Simulation summary

At the PBE+D3 level, a 2D sheet of Bi₂Te₂Se [R3m, rhombohedral] (1 layer thick) (remark: doubtful) shows an ionization potential of 5.8 eV.

At the DFT (LDA) level, the (010) BaAg₂SnS₄ surface [I222, orthorhombic] (10.7 Å thick film) shows an ionization potential of 5.6 eV.

According to DFT-PBEsol, the (110) Rb₄HCl₃ surface [P4/mmm, tetragonal] (16.2 Å thick film) has an ionization potential of 3.9 eV.

At the AM05 level, the (112̄0) Ga₃B₂As₄Sb surface [R3m, rhombohedral] (7.7 Å thick film) shows an ionization potential of 4.8 eV.

According to r2SCAN+rVV10, the (110) surface of Rb2ClI [P4/mmm] (14.6 Å film) has an ionization potential of 5.4 eV.

At the optB88-vdW level, the (100) ordered In₀.₈Ga₀.₂P surface [Imm2, orthorhombic] (4.1 Å thick film) shows an ionization potential of 5.4 eV.

At the DFT-PBE level, the (110) Mg₂SO surface [P4/mmm, tetragonal] (19.4 Å thick film) shows an ionization potential of 5.5 eV.

According to r2SCAN+D4, a 2D sheet of Sb₂SeTe₂ [R3m, rhombohedral] (3-layer) (remark: doubtful) has an ionization potential of 5.3 eV.

At the PBE0@PBE level, the (0001) surface of α-Ga2O3 [R-3c] (9.0 Å film) shows an ionization potential of 8.6 eV.

At the DFT-PBE level, the (11-20) surface of Mg2HgZnTe4 [R3m] (6.9 Å film) shows an ionization potential of 5.4 eV.

According to DFT-PBEsol, the (100) surface of Ga4AlBi5 [Imm2] (4.5 Å film) has an ionization potential of 4.5 eV.

At the SCAN level, the (100) zirconium germanate surface [Cmmm, orthorhombic] (13.1 Å thick film) shows an ionization potential of 8.2 eV.

According to HSE06+D3(BJ), the (112̄0) ordered Mg₀.₅Zn₀.₅O surface [P3m1, trigonal] (8.2 Å thick film) has an ionization potential of 6.9 eV.

At the DFT (LDA) level, a 2D sheet of ordered GaTe₀.₅Se₀.₅ [R3m, rhombohedral] (3-layer) (remark: doubtful) shows an ionization potential of 4.6 eV.

At the HSE06@PBE level, the (010) ordered Hf₀.₅Zr₀.₅O₂ surface [P2₁/m, monoclinic] (5.4 Å thick film) shows an ionization potential of 6.7 eV.

According to r2SCAN+rVV10, a 2D sheet of MoSSe [P6₃mc, hexagonal] (1 layer thick) (remark: doubtful) has an ionization potential of 5.5 eV.